Simulation summary

* NiSi2 (#225), In at the Ni position, sublattice concentration 1/16: DFT-LDA (remark: doubtful) density of electronic states g(E) within roughly 0.4 eV on either side of the Fermi level 0.359 states/eV per atom
* Mg2MnRh3 (#123), Cd at the Mg position, sublattice concentration 1/8: r²SCAN density of electronic states g(E) within roughly 0.4 eV on either side of the Fermi level 0.680 states/eV per atom, spin polarization near E_F -0.32 %, total magnetic moment per cell 0.108 μB, max. atomic spin moment m_s 3.980 μB
* GaZn2 (#139), In at the Ga position, sublattice concentration 1/9: HSE density of electronic states g(E) within roughly 0.4 eV on either side of the Fermi level 0.229 states/eV per atom
* In3O2Sr9 (#164): r2SCAN+SOC density of electronic states g(E) within roughly 0.4 eV on either side of the Fermi level 0.767 states/eV per atom
* Al5TaZn2 (#12), vanadium at the Ta position, sublattice concentration 1/4: r2SCAN+D3(BJ) density of electronic states g(E) within roughly 0.4 eV on either side of the Fermi level 0.365 states/eV per atom
* AgIrMo2Ru10W2 (#44): r2SCAN+D3(BJ)-ATM density of electronic states g(E) within roughly 0.4 eV on either side of the Fermi level 0.707 states/eV per atom
* CoIrSi2Sr2 (#115), Fe at the Ir position, sublattice concentration 1/4: HSE12s density of electronic states g(E) within roughly 0.4 eV on either side of the Fermi level 0.442 states/eV per atom
* YSc2N3 (P-3m1), Hf substituting for Sc, 1 in 8: r²SCAN density of electronic states g(E) within roughly 0.4 eV on either side of the Fermi level 0.089 states/eV per atom
* CuAu-I-type MnPt, Pd at the Mn position, sublattice concentration 1/16: r²SCAN (remark: not the ground state) density of electronic states g(E) within roughly 0.4 eV on either side of the Fermi level 0.318 states/eV per atom, spin polarization near E_F -10.78 %, total magnetic moment per cell 68.88 μB, max. atomic spin moment m_s 4.209 μB
* Ag2BaGe2 (#139), Ga at the Ge position, 10% Ga-doped: vdW-DF3-opt2 density of electronic states g(E) within roughly 0.4 eV on either side of the Fermi level 0.391 states/eV per atom
* C3Ga2Hf5 (#12), B at the C position (site 2 of 2), sublattice concentration 1/9: HSE density of electronic states g(E) within roughly 0.4 eV on either side of the Fermi level 0.224 states/eV per atom
* Mg2Y3 (#123), neutral Y antisite on the Mg site (site 1 of 2), 40-atom simulation cell: r2SCAN+SOC density of electronic states g(E) within roughly 0.4 eV on either side of the Fermi level 1.188 states/eV per atom
* AlTi (#156), Ta at the Ti position (site 1 of 5), sublattice concentration 1/20: HSE12s density of electronic states g(E) within roughly 0.4 eV on either side of the Fermi level 0.661 states/eV per atom
* AsSc4SeTe3 (#8): GGA-PBEsol density of electronic states g(E) within roughly 0.4 eV on either side of the Fermi level 0.355 states/eV per atom, Hill shear modulus 37.51 GPa, Young's modulus (Voigt–Reuss–Hill average) 92.36 GPa, highest zone-center phonon frequency of the computed cell 248.1 cm-1, ΔH_mix relative to Sc4AsSe4 (I4/m) and Sc4AsTe4 (I4/m) 18.32 meV/atom, polycrystalline Poisson's ratio ν (Hill average) 0.231
* Cu2RhTi2Al (I4/mmm): rMS-RPBEl density of electronic states g(E) within roughly 0.4 eV on either side of the Fermi level 0.794 states/eV per atom
* MnN (#139): r²SCAN density of electronic states g(E) within roughly 0.4 eV on either side of the Fermi level 0.302 states/eV per atom, max. atomic spin moment m_s 3.445 μB [measured: MnN (θ, tetragonally distorted rocksalt, I4/mmm): ordered moment 3.3 μB (for Mn, 298 K, neutron powder diffraction)]
* FeSi2 (#123): HSEsol density of electronic states g(E) within roughly 0.4 eV on either side of the Fermi level 0.256 states/eV per atom
* Cu2Ga9Sc3 (#71), Y at the Sc position (next to 12 Ga), 16.7% Y-doped: TM density of electronic states g(E) within roughly 0.4 eV on either side of the Fermi level 0.338 states/eV per atom
* Au16Pd3PtU4 (#215): GGA-PBEsol density of electronic states g(E) within roughly 0.4 eV on either side of the Fermi level 1.482 states/eV per atom, spin polarization near E_F 64.60 %, max. atomic spin moment m_s 2.146 μB
* LaMnIn5 (P4/mmm): GGA-PBEsol density of electronic states g(E) within roughly 0.4 eV on either side of the Fermi level 0.620 states/eV per atom, spin polarization near E_F -28.64 %, max. atomic spin moment m_s 3.080 μB
* CaSnZn (#216), Cd at the Sn position, sublattice concentration 1/8: DFT-LDA density of electronic states g(E) within roughly 0.4 eV on either side of the Fermi level 0.238 states/eV per atom
* Ca2Mg3Ag (P63/mmc), Pb substituting for Ag, 1 in 6: DFT-LDA density of electronic states g(E) within roughly 0.4 eV on either side of the Fermi level 0.601 states/eV per atom
* Y2VIr3 (R-3m), neutral Y-on-Ir antisite, 24-atom cell: r2SCAN-L density of electronic states g(E) within roughly 0.4 eV on either side of the Fermi level 0.631 states/eV per atom
* Cu2Sb-type MnAlGe (P4/nmm), Si substituting for Mn, 25% Si: HISS density of electronic states g(E) within roughly 0.4 eV on either side of the Fermi level 0.235 states/eV per atom, spin polarization near E_F 5.81 %, total magnetic moment per cell 8.549 μB, max. atomic spin moment m_s 3.548 μB